First-principles data

At the PBEsol ΔSCF on r2SCAN geometries level, Mg on Si's site next to N on C's site in 4H-SiC (P63mc) (4H polytype, charge -1, on the Si site with 4 C at 1.88 to 1.89 Å and the C site with 4 Si at 1.88 to 1.90 Å, atom: Mg with 3 C at 2.07 to 2.09 Å and 1 N at 2.09 Å, part of the defect) (remark: such values missed their lab check, which had only other elements; the frozen core may make Mg's shifts 10 to 20% too large) shows a ΔEB(Mg 2p) relative to Mg_Si (q = -2) of 0.94 eV.
At the HSE06 ΔSCF on r2SCAN geometries level, the Ti_Zr-Mg_Zr associate in m-ZrO2 (charge -2, atom: Mg with 7 O at 2.08 to 2.53 Å, part of the defect) (remark: such values missed their lab check, which had only other elements; the frozen core may make Mg's shifts 10 to 20% too large) shows a ΔEB(Mg 2p) relative to Mg_Zr (q = -2) of 0.17 eV.
According to r2SCAN ΔSCF, the O_P-Mg_Ga associate in cubic GaP (charge -2, atom: Mg with 1 O at 1.98 Å, 3 P at 2.58 to 2.63 Å and 1 Ga at 2.88 Å, part of the defect) (remark: such values missed their lab check, which had only other elements; one k-point can split like atoms by about 0.3 eV; the frozen core may make Mg's shifts 10 to 20% too large) has a ΔEB(Mg 2p) relative to Mg_Ga (q = -1) of 0.24 eV, an initial-state contribution to the Mg 2p core-level shift relative to substitutional Mg on the Ga site in charge state -1 of 0.14 eV and a final-state screening term in ΔEB(Mg 2p) relative to Mg_Ga(q = -1) of 0.10 eV.
According to r2SCAN ΔSCF, Mg on C's site next to Mg on C's site in C (Fd-3m) (charge -2, atom: Mg with 6 C at 1.94 to 2.29 Å and 1 Mg at 2.12 Å, part of the defect) (remark: such values missed their lab check, which had only other elements; one k-point can split like atoms by about 0.3 eV; the frozen core may make Mg's shifts 10 to 20% too large) has a ΔEB(Mg 2p) relative to Mg_C (q = -2) of 1.17 eV, an initial-state contribution to the Mg 2p core-level shift relative to substitutional Mg on the C site in charge state -2 of 1.03 eV and a final-state screening term in ΔEB(Mg 2p) relative to Mg_C(q = -2) of 0.14 eV.
According to PBEsol ΔSCF on r2SCAN geometries, the S_O-Mg_Ga associate in β-Ga2O3 (charge +3, on the O site with 3 Ga at 1.84 to 1.94 Å and the Ga site with 6 O at 1.94 to 2.07 Å, atom: Mg with 5 O at 1.93 to 2.20 Å and 1 S at 2.50 Å, part of the defect) (remark: such values missed their lab check, which had only other elements; the frozen core may make Mg's shifts 10 to 20% too large) has a ΔEB(Mg 2p) relative to Mg_Ga (q = -1) of 2.02 eV.
At the r2SCAN ΔSCF level, the Mg_B-Mg_B associate in h-BN (P63/mmc, hexagonal) (at the measured lattice, charge -2, atom: Mg with 4 N at 1.92 to 2.15 Å, part of the defect) (remark: such values missed their lab check, which had only other elements; the frozen core may make Mg's shifts 10 to 20% too large) shows a ΔEB(Mg 2p) relative to Mg_B (q = -1) of 0.23 eV, an initial-state contribution to the Mg 2p core-level shift relative to substitutional Mg on the B site in charge state -1 of 0.30 eV and a final-state screening term in ΔEB(Mg 2p) relative to Mg_B(q = -1) of -0.07 eV.
At the PBEsol ΔSCF on r2SCAN geometries level, the Mg_Ti-F_O associate in rutile TiO2 (P42/mnm, tetragonal) (charge -1, atom: Mg with 1 F at 2.01 Å and 5 O at 2.02 to 2.04 Å, part of the defect) (remark: such values missed their lab check, which had only other elements; the frozen core may make Mg's shifts 10 to 20% too large) shows a ΔEB(Mg 2p) relative to Mg_Ti (q = -2) of 0.16 eV.
At the HSE06 ΔSCF on r2SCAN geometries level, Co_Mg in MgO (Fm-3m, cubic) (charge +1, atom: Mg with 6 O at 2.08 to 2.25 Å, 4.2 Å from the defect) (remark: such values missed their lab check, which had only other elements; the ground state's spin is unsure; the frozen core may make Mg's shifts 10 to 20% too large) shows a change in magnesium 2p binding energy from its perfect-crystal value of 0.47 eV.